According to r2SCAN+rVV10, the reaction Si-N + HF → Si-F + H-N of one molecule with one Si-N bond in non-crystalline Si4O5N2 (one site picked for a low product, d(Si–N) = 1.84 Å, CN(attacked Si) = 3 O + 1 N, CN(leaving N) = 3 Si, ∠Si–N–Si = 110° and 142° to this bond) (remark: barely checked against measurements; a learned potential made the glass; probably about 0.2 eV too low, to judge by coupled cluster on molecules) has a ΔE‡ (relative to the separated gas molecule and glass) of 0.18 eV and an activation energy relative to the molecule's lowest-energy state next to the bond of 0.33 eV.